WC gives Li2SrS2 (P-3m1) a reciprocal of the direction-averaged inverse hole effective mass of 0.623 m₀. DFT (PBEsol) gives Cs2MoOCl5 (I4mm) a reciprocal of the direction-averaged inverse hole effective mass of 2.584 m₀, a shear modulus (VRH average) of 5.94 GPa, a VRH-averaged elastic modulus E of 15.12 GPa, a second-order elastic constant C11 of 18.10 GPa, a second-order elastic constant C12 of 5.55 GPa and a second-order elastic constant C13 of 8.50 GPa.